DFT results

Holes in Al4C2SeS (space group I-4) was studied in r2SCAN+SOC, where its Seebeck coefficient at 600 K (doping 1e+18 per cm³) equals 723 μV/K, its Seebeck coefficient at 600 K (doping 1e+19 per cm³) equals 525 μV/K, its Seebeck coefficient at 600 K (doping 1e+20 per cm³) equals 331 μV/K and its Seebeck coefficient at 600 K (doping 1e+21 per cm³) equals 160 μV/K.
Holes in Sr3(BO3)P (space group P63/mmc) was studied in HSE06+SOC, where its Seebeck coefficient at 600 K (doping 1e+18 per cm³) equals 735 μV/K, its Seebeck coefficient at 600 K (doping 1e+19 per cm³) equals 536 μV/K, its Seebeck coefficient at 600 K (doping 1e+20 per cm³) equals 337 μV/K and its Seebeck coefficient at 600 K (doping 1e+21 per cm³) equals 134 μV/K.
Electrons in pyrite-type GeN2 (space group Pa-3) was studied in r2SCAN+SOC, where its Seebeck coefficient at 600 K (doping 1e+18 per cm³) equals -687 μV/K, its Seebeck coefficient at 600 K (doping 1e+19 per cm³) equals -489 μV/K, its Seebeck coefficient at 600 K (doping 1e+20 per cm³) equals -294 μV/K and its Seebeck coefficient at 600 K (doping 1e+21 per cm³) equals -123 μV/K.
CB electrons in ordered Mg0.5Zn0.5S (space group R3m, #160) was studied in HSE06+SOC, where its Seebeck coefficient at 600 K (doping 1e+18 per cm³) equals -393 μV/K, its Seebeck coefficient at 600 K (doping 1e+19 per cm³) equals -204 μV/K and its Seebeck coefficient at 600 K (doping 1e+20 per cm³) equals -66 μV/K.
Free holes in Sr2Sc2(B2O5)(BO3)2 (space group P-1, #2) was studied in r2SCAN+SOC, where its Seebeck coefficient at 600 K (doping 1e+18 per cm³) equals 751 μV/K, its Seebeck coefficient at 600 K (doping 1e+19 per cm³) equals 553 μV/K, its Seebeck coefficient at 600 K (doping 1e+20 per cm³) equals 355 μV/K and its Seebeck coefficient at 600 K (doping 1e+21 per cm³) equals 160 μV/K.
Within HSE06+SOC, free holes in monoclinic BaBiO3 (space group C2/m, #12) is found to have a Seebeck coefficient at 600 K (doping 1e+18 per cm³) of 530 μV/K, a Seebeck coefficient at 600 K (doping 1e+19 per cm³) of 489 μV/K, a Seebeck coefficient at 600 K (doping 1e+20 per cm³) of 293 μV/K and a Seebeck coefficient at 600 K (doping 1e+21 per cm³) of 102 μV/K.
Within r2SCAN+SOC, free holes in Al2BiSb (space group I-42d, #122) (remark: The undoped crystal's own electrons and holes change the coefficient by 10 μV/K or more up to 10¹⁸ per cm³ at 900 K, and the second set's often at heavier doping and lower temperature too. Those values hang on the gap, and on giving electrons and holes the same relaxation time. r2SCAN usually makes a gap too narrow. HSE06 gives these bands a gap of 0.86 eV) is found to have a Seebeck coefficient at 600 K (doping 1e+18 per cm³) of 506 μV/K, a Seebeck coefficient at 600 K (doping 1e+19 per cm³) of 311 μV/K and a Seebeck coefficient at 600 K (doping 1e+20 per cm³) of 137 μV/K.
Free holes in Cu3TaSe2S2 (space group Cmm2, #35) was studied in r2SCAN+SOC, where its Seebeck coefficient at 600 K (doping 1e+18 per cm³) equals 679 μV/K, its Seebeck coefficient at 600 K (doping 1e+19 per cm³) equals 482 μV/K, its Seebeck coefficient at 600 K (doping 1e+20 per cm³) equals 291 μV/K and its Seebeck coefficient at 600 K (doping 1e+21 per cm³) equals 129 μV/K.
Within r2SCAN+SOC, free holes in ordered SnSe1.5S0.5 (space group P-1, #2) (remark: The undoped crystal's own electrons and holes change the coefficient by 10 μV/K or more up to 10¹⁸ per cm³ at 600 K and up to 10¹⁹ at 900 K, and the second set's often at heavier doping and lower temperature too. Those values, of which some even have their sign reversed, hang on the gap, and on giving electrons and holes the same relaxation time. r2SCAN usually makes a gap too narrow. HSE06 gives these bands a gap of 1.06 eV) is found to have a Seebeck coefficient at 600 K (doping 1e+18 per cm³) of 570 μV/K, a Seebeck coefficient at 600 K (doping 1e+19 per cm³) of 563 μV/K, a Seebeck coefficient at 600 K (doping 1e+20 per cm³) of 368 μV/K and a Seebeck coefficient at 600 K (doping 1e+21 per cm³) of 172 μV/K.
CB electrons in Ca2TiO4 (space group Pnma, #62) was studied in HSE06+SOC, where its Seebeck coefficient at 600 K (doping 1e+18 per cm³) equals -571 μV/K, its Seebeck coefficient at 600 K (doping 1e+19 per cm³) equals -374 μV/K, its Seebeck coefficient at 600 K (doping 1e+20 per cm³) equals -187 μV/K and its Seebeck coefficient at 600 K (doping 1e+21 per cm³) equals -56 μV/K.
Within HSE06+SOC, free holes in ScGaAl2O6 (space group C2/c, #15) is found to have a Seebeck coefficient at 600 K (doping 1e+18 per cm³) of 763 μV/K, a Seebeck coefficient at 600 K (doping 1e+19 per cm³) of 564 μV/K, a Seebeck coefficient at 600 K (doping 1e+20 per cm³) of 367 μV/K and a Seebeck coefficient at 600 K (doping 1e+21 per cm³) of 178 μV/K.
CB electrons in Bi2Ge3Se6 (space group R3m, #160) was studied in r2SCAN+SOC (remark: The undoped crystal's own electrons and holes change the coefficient by 10 μV/K or more up to 10²¹ per cm³ at 300 K, up to 10²¹ at 600 K and up to 10²¹ at 900 K, and the second set's often at heavier doping and lower temperature too. Those values hang on the overlap, and on giving electrons and holes the same relaxation time. r2SCAN can close a real gap. HSE06 gives these bands no gap), where its Seebeck coefficient at 600 K (doping 1e+18 per cm³) equals -7 μV/K, its Seebeck coefficient at 600 K (doping 1e+19 per cm³) equals -7 μV/K, its Seebeck coefficient at 600 K (doping 1e+20 per cm³) equals -7 μV/K and its Seebeck coefficient at 600 K (doping 1e+21 per cm³) equals -14 μV/K.
Free holes in Sn3SeS3 (space group P2_1/m, #11) was studied in HSE06+SOC, where its Seebeck coefficient at 600 K (doping 1e+18 per cm³) equals 70 μV/K, its Seebeck coefficient at 600 K (doping 1e+19 per cm³) equals 213 μV/K, its Seebeck coefficient at 600 K (doping 1e+20 per cm³) equals 111 μV/K and its Seebeck coefficient at 600 K (doping 1e+21 per cm³) equals 18 μV/K.
Holes in LiAsF6·3H2O (space group P63mc) was studied in r2SCAN+SOC, where its Seebeck coefficient at 600 K (doping 1e+18 per cm³) equals 755 μV/K, its Seebeck coefficient at 600 K (doping 1e+19 per cm³) equals 556 μV/K, its Seebeck coefficient at 600 K (doping 1e+20 per cm³) equals 358 μV/K and its Seebeck coefficient at 600 K (doping 1e+21 per cm³) equals 160 μV/K.
Within r2SCAN+SOC, holes in Rb2Al2Sb2O7 (space group P-3m1) is found to have a Seebeck coefficient at 600 K (doping 1e+18 per cm³) of 802 μV/K, a Seebeck coefficient at 600 K (doping 1e+19 per cm³) of 603 μV/K, a Seebeck coefficient at 600 K (doping 1e+20 per cm³) of 405 μV/K and a Seebeck coefficient at 600 K (doping 1e+21 per cm³) of 205 μV/K.
CB electrons in ordered Ge0.25Si0.75 (space group P-4m2, #115) was studied in HSE06+SOC, where its Seebeck coefficient at 600 K (doping 1e+18 per cm³) equals -521 μV/K, its Seebeck coefficient at 600 K (doping 1e+19 per cm³) equals -330 μV/K, its Seebeck coefficient at 600 K (doping 1e+20 per cm³) equals -176 μV/K and its Seebeck coefficient at 600 K (doping 1e+21 per cm³) equals -75 μV/K.
Within r2SCAN+SOC, free holes in alpha-BBO (BaB2O4) is found to have a Seebeck coefficient at 600 K (doping 1e+18 per cm³) of 751 μV/K, a Seebeck coefficient at 600 K (doping 1e+19 per cm³) of 553 μV/K, a Seebeck coefficient at 600 K (doping 1e+20 per cm³) of 354 μV/K and a Seebeck coefficient at 600 K (doping 1e+21 per cm³) of 150 μV/K.
Within HSE06+SOC, CB electrons in Bi2OSe2 (space group P4/nmm, #129) is found to have a Seebeck coefficient at 600 K (doping 1e+18 per cm³) of -350 μV/K, a Seebeck coefficient at 600 K (doping 1e+19 per cm³) of -306 μV/K, a Seebeck coefficient at 600 K (doping 1e+20 per cm³) of -120 μV/K and a Seebeck coefficient at 600 K (doping 1e+21 per cm³) of -47 μV/K.
CB electrons in CdSnSbAs (space group I2_12_12_1, #24) was studied in r2SCAN+SOC (remark: The undoped crystal's own electrons and holes change the coefficient by 10 μV/K or more up to 10¹⁸ per cm³ at 300 K, up to 10¹⁹ at 600 K and up to 10¹⁹ at 900 K, and the second set's often at heavier doping and lower temperature too. Those values hang on the gap, and on giving electrons and holes the same relaxation time. r2SCAN usually makes a gap too narrow. HSE06 gives these bands a gap of 0.01 eV), where its Seebeck coefficient at 600 K (doping 1e+18 per cm³) equals -83 μV/K, its Seebeck coefficient at 600 K (doping 1e+19 per cm³) equals -131 μV/K and its Seebeck coefficient at 600 K (doping 1e+20 per cm³) equals -95 μV/K.
Free holes in YSi3N5 (space group P2_12_12_1, #19) was studied in HSE06+SOC, where its Seebeck coefficient at 600 K (doping 1e+18 per cm³) equals 774 μV/K, its Seebeck coefficient at 600 K (doping 1e+19 per cm³) equals 576 μV/K, its Seebeck coefficient at 600 K (doping 1e+20 per cm³) equals 377 μV/K and its Seebeck coefficient at 600 K (doping 1e+21 per cm³) equals 179 μV/K.
Within r2SCAN+SOC, electrons in LiH2PO4 (space group Pna21) is found to have a Seebeck coefficient at 600 K (doping 1e+18 per cm³) of -508 μV/K, a Seebeck coefficient at 600 K (doping 1e+19 per cm³) of -312 μV/K and a Seebeck coefficient at 600 K (doping 1e+20 per cm³) of -134 μV/K.
Free holes in SrAg2GeS4 (space group I222, #23) was studied in HSE06+SOC, where its Seebeck coefficient at 600 K (doping 1e+18 per cm³) equals 484 μV/K, its Seebeck coefficient at 600 K (doping 1e+19 per cm³) equals 288 μV/K and its Seebeck coefficient at 600 K (doping 1e+20 per cm³) equals 118 μV/K.
Free holes in P2TeSe6 (space group R3, #146) was studied in r2SCAN+SOC (remark: The undoped crystal's own electrons and holes change the coefficient by 10 μV/K or more up to 10¹⁸ per cm³ at 900 K, and the second set's often at heavier doping and lower temperature too. Those values hang on the gap, and on giving electrons and holes the same relaxation time. r2SCAN usually makes a gap too narrow. HSE06 gives these bands a gap of 1.58 eV), where its Seebeck coefficient at 600 K (doping 1e+18 per cm³) equals 734 μV/K, its Seebeck coefficient at 600 K (doping 1e+19 per cm³) equals 535 μV/K, its Seebeck coefficient at 600 K (doping 1e+20 per cm³) equals 338 μV/K and its Seebeck coefficient at 600 K (doping 1e+21 per cm³) equals 146 μV/K.
Within HSE06+SOC, CB electrons in Sr2MgWO6 (space group Fm-3m, #225) is found to have a Seebeck coefficient at 600 K (doping 1e+18 per cm³) of -777 μV/K, a Seebeck coefficient at 600 K (doping 1e+19 per cm³) of -578 μV/K, a Seebeck coefficient at 600 K (doping 1e+20 per cm³) of -380 μV/K and a Seebeck coefficient at 600 K (doping 1e+21 per cm³) of -183 μV/K.
Within HSE06+SOC, electrons in Sc2VO4(AsO4) (space group I-4m2) is found to have a Seebeck coefficient at 600 K (doping 1e+18 per cm³) of -658 μV/K, a Seebeck coefficient at 600 K (doping 1e+19 per cm³) of -460 μV/K, a Seebeck coefficient at 600 K (doping 1e+20 per cm³) of -266 μV/K and a Seebeck coefficient at 600 K (doping 1e+21 per cm³) of -102 μV/K.
Within r2SCAN+SOC, free holes in Sn2IF3 (space group Cmcm, #63) is found to have a Seebeck coefficient at 600 K (doping 1e+18 per cm³) of 600 μV/K, a Seebeck coefficient at 600 K (doping 1e+19 per cm³) of 404 μV/K, a Seebeck coefficient at 600 K (doping 1e+20 per cm³) of 228 μV/K and a Seebeck coefficient at 600 K (doping 1e+21 per cm³) of 132 μV/K.
Within r2SCAN+SOC, free holes in delafossite AgAlO2 (space group R-3m, #166) is found to have a Seebeck coefficient at 600 K (doping 1e+18 per cm³) of 824 μV/K, a Seebeck coefficient at 600 K (doping 1e+19 per cm³) of 626 μV/K, a Seebeck coefficient at 600 K (doping 1e+20 per cm³) of 428 μV/K and a Seebeck coefficient at 600 K (doping 1e+21 per cm³) of 230 μV/K.
Within r2SCAN+SOC, holes in MgZn3Se4 (space group I-42m) is found to have a Seebeck coefficient at 600 K (doping 1e+18 per cm³) of 628 μV/K, a Seebeck coefficient at 600 K (doping 1e+19 per cm³) of 430 μV/K, a Seebeck coefficient at 600 K (doping 1e+20 per cm³) of 241 μV/K and a Seebeck coefficient at 600 K (doping 1e+21 per cm³) of 100 μV/K.
Holes in BeP2 (space group P41212) was studied in r2SCAN+SOC, where its Seebeck coefficient at 600 K (doping 1e+18 per cm³) equals 632 μV/K, its Seebeck coefficient at 600 K (doping 1e+19 per cm³) equals 434 μV/K, its Seebeck coefficient at 600 K (doping 1e+20 per cm³) equals 244 μV/K and its Seebeck coefficient at 600 K (doping 1e+21 per cm³) equals 101 μV/K.
CB electrons in BaTa6O16 (space group Amm2, #38) was studied in r2SCAN+SOC, where its Seebeck coefficient at 600 K (doping 1e+18 per cm³) equals -646 μV/K, its Seebeck coefficient at 600 K (doping 1e+19 per cm³) equals -448 μV/K, its Seebeck coefficient at 600 K (doping 1e+20 per cm³) equals -254 μV/K and its Seebeck coefficient at 600 K (doping 1e+21 per cm³) equals -86 μV/K.
CB electrons in Hf2TiNi2Pd2As4 (space group Pm, #6) was studied in HSE06+SOC, where its Seebeck coefficient at 600 K (doping 1e+18 per cm³) equals 1 μV/K, its Seebeck coefficient at 600 K (doping 1e+19 per cm³) equals -1 μV/K, its Seebeck coefficient at 600 K (doping 1e+20 per cm³) equals -13 μV/K and its Seebeck coefficient at 600 K (doping 1e+21 per cm³) equals -55 μV/K.
Free holes in AlRhF6 (space group R-3, #148) was studied in HSE06+SOC (remark: The holes are so heavy that they may hop rather than move in bands, which the calculation assumes), where its Seebeck coefficient at 600 K (doping 1e+18 per cm³) equals 866 μV/K, its Seebeck coefficient at 600 K (doping 1e+19 per cm³) equals 668 μV/K, its Seebeck coefficient at 600 K (doping 1e+20 per cm³) equals 469 μV/K and its Seebeck coefficient at 600 K (doping 1e+21 per cm³) equals 268 μV/K.